{"formula": "AlTc2", "sg": "I4/mmm, tetragonal", "case": "neutral vacancy on the technetium sublattice (V_{Tc}), supercell of 27 atoms", "xc": "AM05", "DOS within ~0.4 eV of EF [states/eV per atom]": 0.565}
{"formula": "As2Nb(100) surface", "sg": "C2/m, monoclinic", "case": "8.2 Å thick", "xc": "DFT-PBE", "surface energy γ [J/m2]": 1.37}
{"formula": "CK(100) surface", "sg": "Immm, orthorhombic", "case": "7.0 Å thick", "xc": "DFT-PBEsol", "surface energy γ [J/m2]": 0.31}
{"formula": "Al3Co(111) surface", "sg": "Pm-3m, cubic", "case": "10.8 Å thick", "xc": "DFT (r2SCAN)", "remark": "doubtful: it includes the strain energy of another functional's geometry", "surface energy γ [J/m2]": 0.88}